Computed values

| Formula | Symmetry | Case | Method | Remark | Change in work of separation per B solute atom vs. the undoped crystal, without surface relaxation [eV] | Critical cleavage stress σc for rigid separation [GPa] | Relative change in maximum cleavage stress compared with the pristine crystal [%] |
|---|---|---|---|---|---|---|---|
| Mo | No. 229 | (100) cleavage through a layer of interstitial B, B coverage 2.52 atoms nm⁻² or 1 per 4 primitive 1×1 cells, no net cell charge, cleavage through a 1.58 Å interlayer gap | r2SCAN meta-GGA | not checked against measurements; r2SCAN probably overstates the clean faces' magnetism | -1.70 | 40.2 | -6.1 |